Li3NiC4 (space group Immm), on the lattice of Sc3NiC4; DFT-PBE; density of states within about 0.2 eV of the Fermi energy 0.127 states/eV per atom
CdSn3O4 (cadmium tin oxide) (space group P4mm, #99), under 1 GPa pressure; PBE0@PBE; computed minimum direct band gap 2.455 eV
Y2VN2O2 (space group P-6m2), at 2.5 GPa; hybrid DFT (HSE06); magnetic moment per atom 0.14 μ_B/atom
ordered GeS0.5Se1.5 (space group C2, #5); SevenNet-0 (machine-learned potential); atomic volume 28.4 Å³/atom
ordered Mg0.5Zn0.5GeO3 (space group R3, #146); MACE-MPA-0 (machine-learned potential); wavenumber of the lowest-lying optical phonon at the Brillouin zone centre (negative if imaginary) 120.9 cm-1
TaNbN2 (space group P3m1), at 20 GPa; DFT (r2SCAN); density of states within about 0.4 eV of the Fermi energy 0.256 states/eV per atom
Al2TeSe (space group P-6m2); rSCAN (remark: doubtful: it includes the strain energy of another functional's geometry); formation energy from the elements -0.63 eV atom⁻¹
CdHfCl6 (cadmium hafnium chloride) (space group R-3m, #166); rev-vdW-DF2; hole effective mass mh* harmonically averaged over directions 3.810 m_e